| compound | system | method | remark | result |
|---|---|---|---|---|
| C(100)-(2×1):H diamond with one H per dimer C | etch step (*C)2(*CH)CH + HF(g) → (*C)2(*CH)CF + H2(g) (HF replacing H), A_cell = 1.01 nm² | HSE06-D3(BJ)//r2SCAN+rVV10 | r2SCAN+rVV10 missed its lab check on barriers | activation barrier relative to the adsorbed reactants 4.23 eV; transition state energy ETS referenced to the free reactants 4.09 eV; transition-state energy relative to the adsorbed products 3.34 eV; effective barrier (largest energy rise from an earlier to a later state along the pathway, including desorption) 4.23 eV |
| amorphous Si2N2O with NH2, OH and NH surface densities of 1.7, 3.4 and 3.4 nm⁻², respectively | etch step (*NH)2(*O)Si(OH) + H2O(g) + H2O(g) → (*NH)(*O)Si(OH)2 + *NH2 + H2O(g) (H2O breaking the Si-N back bond, with a second H2O as the proton's relay), reacting Si: initial d(Si-O) = 1.62, 1.66 Å, d(Si-N) = 1.70, 1.73 Å, 1.73 Å bond broken, 1.18 nm² supercell | RPBE//r2SCAN+rVV10 | r2SCAN+rVV10 missed its lab check on barriers; its edge-sharing tetrahedra may be unusually reactive; one patch of a glass that a learned potential made; one site of one small amorphous model; the surface is metastable, as it has a lower form | activation barrier relative to the adsorbed reactants 1.78 eV; transition state energy ETS referenced to the free reactants 1.13 eV; transition-state energy relative to the adsorbed products 1.45 eV |
| Ge(110) with a monolayer of H (one on each outermost Ge atom) | etch step (*Ge)(*GeH)GeF2 + HF(g) + HF(g) → (*GeH)GeF3 + *GeH + HF(g) (HF breaking the Ge-Ge back bond, with a second HF as the proton's relay; once the site has reacted with 1 HF), A_cell = 1.36 nm² | rev-vdW-DF2//r2SCAN+rVV10 | r2SCAN+rVV10 missed its lab check on barriers; a higher saddle may lie on the way; the relay never takes the proton | activation barrier relative to the adsorbed reactants 1.59 eV; transition state energy ETS referenced to the free reactants 0.72 eV; energy barrier for the reverse reaction, starting from an intermediate 1.58 eV |
| α-cristobalite SiO2(101) at a hydroxyl coverage of 4.9 nm⁻² (one OH per silanol Si) | reaction O-H* + GeCl4 + MeNH2 → O-GeCl3* + MeNH2·HCl (first ligand exchange), A_cell = 1.63 nm² | HSE06-D3(BJ)//r2SCAN+rVV10 with a ωB97M-V cluster correction | r2SCAN+rVV10 missed its lab check on barriers | energy barrier relative to the adsorbed reactants 0.41 eV; transition state energy ETS referenced to the non-interacting reactants -1.00 eV; transition-state energy relative to the adsorbed products 0.94 eV; effective barrier with desorption included (largest climb from any state to a later one along the reaction path) 1.48 eV |
| clean rhenium (0001) surface | reaction TiCl4 → TiCl3* + Cl* (dissociative adsorption), in-plane supercell area 1.05 nm² | RPBE//r2SCAN+rVV10 | r2SCAN+rVV10 missed its lab check on barriers; a higher saddle may lie on the way; other bonds change too; the saddle covers only a later part of the step | activation barrier relative to the adsorbed state 0.41 eV; relative energy of the transition state (zero = separated reactants) -0.36 eV |
| clean aluminum (111) surface | reaction NH3 → NH2* + H* (dissociative adsorption), in-plane supercell area 1.10 nm² | r2SCAN+rVV10 | this method missed its lab check on barriers | activation barrier relative to the adsorbed state 1.35 eV; relative energy of the transition state (zero = separated reactants) 0.59 eV; backward reaction barrier 0.62 eV |
| clean InAs(110) | reaction AsH2C(CH3)3(g) → AsHC(CH3)3* + H* (dissociative adsorption; AsHC(CH3)3 goes to the In atom and H to the As atom) at two bonded surface atoms (bare In and bare As), 1.57 nm² cell | ωB97M-V//r2SCAN+rVV10 | r2SCAN+rVV10 missed its lab check on barriers | activation barrier relative to the adsorbed state 1.59 eV; relative energy of the transition state (zero = separated reactants) 0.60 eV; backward reaction barrier 1.46 eV |
| β-Si3N4(0001) with 6.0 F and 6.0 NH per nm² | etch step (*N)2(*NH)SiF + HF(g) + NH3(g) → (*N)(*NH)SiF2 + *NH + NH3(g) (HF breaking the Si-N back bond (to *N), with NH3 as the proton's relay), 1.50 nm² cell | HSE06-D3(BJ)//r2SCAN+rVV10 | r2SCAN+rVV10 missed its lab check on barriers | activation barrier relative to the adsorbed reactants 1.31 eV; transition state energy ETS referenced to the free reactants 0.18 eV |